When Y3MnAlS7 (space group P63) is calculated with r2SCAN and HSE06, the clamped-ion dielectric permittivity ε(∞) is 6.24, the ionic permittivity is 9.77, the refraction index is 2.50, the n_max − n_min is 0.036, the reflectance R (hν < Eg) is 0.183 and the high-frequency polarizability α∞ is 37.9 Å³ per formula unit.
When Cd₂SnAs₄ (space group Pnma) (T = 300 K) is calculated with r2SCAN+rVV10, the intragrain lattice thermal conductivity along a for a grain size of 100 nm is 1.0 W/mK, the grain-interior phonon thermal conductivity parallel to b at 100 nm grain size is 1.8 W/mK and the κL along c in a single 100 nm grain is 1.3 W/mK.
We ran r2SCAN+U and HSE06 on CoTi₃Sn₂(PO₄)₆ (space group P1) (remark: signs depend on the cell's orientation) and found that its piezoelectric modulus e21 is 0.04 C m⁻², its piezoelectric modulus e22 is -0.03 C m⁻², its piezoelectric modulus e23 is 0.00 C m⁻², its piezoelectric modulus e24 is -0.24 C m⁻², its piezoelectric modulus e25 is -0.01 C m⁻² and its piezoelectric modulus e26 is 0.01 C m⁻².
When paramontroseite VO₂ is calculated with r2SCAN+U (remark: has imaginary modes; may be too low, without LO-TO splitting), the maximum phonon frequency is 650 cm^-1.
When holes in GaTaO4 (space group Cmmm) is calculated with HSE06 + SOC, the S (300 K, doping 1e+18 cm⁻³) is 563 μV/K, the S (300 K, doping 1e+19 cm⁻³) is 366 μV/K, the S (300 K, doping 1e+20 cm⁻³) is 179 μV/K and the S (300 K, doping 1e+21 cm⁻³) is 54 μV/K.
When RbNiCl3 (space group P63/mmc) (at 300 K) is calculated with r2SCAN+U, the 50% quantile of the κL-weighted phonon frequency distribution is 99 cm^-1 and the 90% quantile of the κL-weighted phonon frequency distribution is 193 cm^-1.
When NiMnF₆ (space group R-3) is calculated with r2SCAN+U and HSE06, the maximum polar-mode LO frequency ωLO is 719 cm^-1.
We ran r2SCAN+U on Na₂UO₂(BO₃) (space group Cmcm) and found that its total magnetic moment per atom is 0.00 μ_B/atom.